According to hybrid DFT (HSE06), a neutral Te vacancy defect (next to 3 Pb and 3 Sn) in MgPb3Sn2Te6 [P-1] (36-atom simulation cell, with respect to the elemental phases) (remark: doubtful: it includes the strain energy of another functional's geometry) has a formation energy E_f of 2.20 eV.
At the hybrid DFT (HSE06) level, a neutral In vacancy in CaIn2Bi [P4/mmm] (32-atom cell, from the pure elements) (remark: doubtful: it includes the strain energy of another functional's geometry) shows a formation energy E_f of 0.45 eV.
According to DFT (r2SCAN), a neutral Nb antisite on the Mo site in NbWMo2Si8 [I4/mmm] (24-atom simulation cell, with respect to the elemental phases) has a formation energy E_f of 0.17 eV.
According to PET-OMAD-S (machine-learned potential), a neutral Te vacancy defect (next to 4 Zn) in ordered Cd0.125Hg0.375Zn0.5Te [Pmm2] (32-atom simulation cell, with respect to the elemental phases) has a formation energy E_f of 3.11 eV.
At the hybrid DFT (HSE06) level, a neutral P antisite on the Rh site (4-fold site) in LaRh2P2 [I4/mmm] (30-atom simulation cell, with respect to the elemental phases) (remark: doubtful: it includes the strain energy of another functional's geometry) shows a formation energy E_f of 1.99 eV.
At the DFT (r2SCAN) level, a neutral Ti antisite on the Sb site (next to 2 Pd and 8 Ti) in Ti10PdSb5 [C2] (32-atom simulation cell, with respect to the elemental phases) shows a formation energy E_f of 1.58 eV.
At the r²SCAN+D3(BJ) level, a neutral Al-on-In antisite (site 3 of 4) in In5Al3As8 [P222] (32-atom cell, from the pure elements) shows a formation energy E_f of -0.48 eV.
According to mBEEF, a neutral Nb vacancy defect (16-fold site) in Nb4SiC2 [Cmcm] (42-atom simulation cell, with respect to the elemental phases) (remark: doubtful: it includes the strain energy of another functional's geometry) has a formation energy E_f of 3.07 eV.
At the AM05 level, a neutral Ga antisite on the Sb site (site 1 of 2) in Ga7As5Sb2 [P1] (28-atom simulation cell, with respect to the elemental phases) (remark: doubtful: it includes the strain energy of another functional's geometry) shows a formation energy E_f of 1.16 eV.
According to r²SCAN+rVV10, a neutral S antisite on the W site (site 2 of 3) in ordered W0.75Mo0.25S0.5Te1.5 [Pmm2] (48-atom simulation cell, with respect to the elemental phases) has a formation energy E_f of 3.75 eV.
According to DFT (PBEsol), a neutral Ba vacancy defect in BaCoSi [P4/nmm] (24-atom simulation cell, with respect to the elemental phases) has a formation energy E_f of 2.30 eV.
According to PET-OMat-S+D3(BJ) (machine-learned potential), a neutral P antisite on the Sb site in ordered Ga0.75Al0.25P0.75Sb0.25 [Pmm2] (32-atom simulation cell, with respect to the elemental phases) has a formation energy E_f of -0.85 eV.
At the SevenNet-0 (machine-learned potential) level, a neutral Ga vacancy defect (14-fold site) in Lu5Ga3O [Fmmm] (36-atom simulation cell, with respect to the elemental phases) shows a formation energy E_f of 2.14 eV.
At the BEEF-vdW level, a neutral Sr antisite on the Bi site (4-fold site) in SrPd2Bi2 [P-1] (30-atom simulation cell, with respect to the elemental phases) (remark: doubtful: it includes the strain energy of another functional's geometry) shows a formation energy E_f of -0.20 eV.
At the MACE-MPA-0+D3(BJ) (machine-learned potential) level, a neutral Hf vacancy defect (18-fold site) in Hf2Co12Si7 [P-6] (42-atom simulation cell, with respect to the elemental phases) shows a formation energy E_f of 4.83 eV.
At the r²SCAN+rVV10 level, a neutral Pt vacancy defect (site 3 of 5) in Pt12AgZn3 [P4/mmm] (32-atom simulation cell, with respect to the elemental phases) shows a formation energy E_f of 1.44 eV.
According to SCAN, a neutral Sn antisite on the Ge site (site 3 of 8) in SnGe4Si [P1] (24-atom simulation cell, with respect to the elemental phases) (remark: doubtful: it includes the strain energy of another functional's geometry) has a formation energy E_f of 0.19 eV.
At the SOGGA11 level, a neutral Pb vacancy (next to 2 Se and 4 Te) in Pb3Sn3SeTe5 [P2/m] (24-atom cell, from the pure elements) shows a formation energy E_f of 1.48 eV.
According to DFT (PBEsol), a neutral Zn antisite on the Fe site in Y4FeZn3 [P4/mmm] (32-atom simulation cell, with respect to the elemental phases) has a formation energy E_f of -1.11 eV.
According to DFT (r2SCAN), a neutral Ga vacancy defect (site 2 of 2) in Zn3Ga2Ge3N8 [P-4] (32-atom simulation cell, with respect to the elemental phases) has a formation energy E_f of 6.79 eV.
At the DFT (r2SCAN) level, a neutral Sr vacancy defect (13-fold site) in Sr6AgIn [C2/m] (32-atom simulation cell, with respect to the elemental phases) shows a formation energy E_f of 1.64 eV.
At the hybrid DFT (HSE06) level, a neutral Ni antisite on the P site in ScNi2P2 [P-3m1] (30-atom simulation cell, with respect to the elemental phases) (remark: doubtful: it includes the strain energy of another functional's geometry) shows a formation energy E_f of 3.04 eV.
At the vdW-DF-cx level, a neutral Zn vacancy defect (site 1 of 4) in ordered Cd0.2Zn0.8S0.4Te0.6 [Cm] (30-atom simulation cell, with respect to the elemental phases) (remark: doubtful: it includes the strain energy of another functional's geometry) shows a formation energy E_f of 2.42 eV.
At the DFT (r2SCAN) level, a neutral Rh vacancy defect in Ca2Rh6B [Fm-3m] (36-atom simulation cell, with respect to the elemental phases) shows a formation energy E_f of 1.25 eV.
According to DFT (r2SCAN), a neutral Zn vacancy defect in Mg2Rh2Zn [P4/mbm] (40-atom simulation cell, with respect to the elemental phases) has a formation energy E_f of 2.97 eV.
At the BEEF-vdW level, a neutral Ge antisite on the Cu site (5-fold site) in La2PdCu3Ge4 [P-4m2] (30-atom simulation cell, with respect to the elemental phases) (remark: doubtful: it includes the strain energy of another functional's geometry) shows a formation energy E_f of 0.66 eV.
At the DFT (PBEsol) level, the neutral H interstitial in Fe4Co2PtNi [P4/mmm] (32-atom simulation cell, with respect to the elemental phases) shows a formation energy E_f of -0.05 eV.
At the r²SCAN+rVV10 level, a neutral W vacancy defect (16-fold site) in W4Ni9 [R-3m] (52-atom cell, Ni-rich growth conditions) shows a formation energy E_f of 3.53 eV.
According to AM05, the neutral Li interstitial in Ba3Sc2O7 [I4/mmm] (60-atom simulation cell, with respect to the elemental phases) (remark: doubtful: it includes the strain energy of another functional's geometry) has a formation energy E_f of -2.02 eV.
According to MACE-MPA-0 (machine-learned potential), a neutral Au antisite on the Te site in LiLa2AuO2Te2 [P-4m2] (32-atom simulation cell, with respect to the elemental phases) has a formation energy E_f of 1.34 eV.
At the DFT (r2SCAN) level, a neutral N interstitial in MgHf4N5 [I4/m] (30-atom simulation cell, with respect to the elemental phases) (remark: doubtful) shows a formation energy E_f of 3.53 eV.
At the DFT (PBEsol) level, a neutral Al antisite on the Mn site (next to 6 Al, 2 Ga and 4 Mn) in ordered MnGa0.25Al0.75 [Pmmm] (32-atom simulation cell, with respect to the elemental phases) shows a formation energy E_f of 0.52 eV.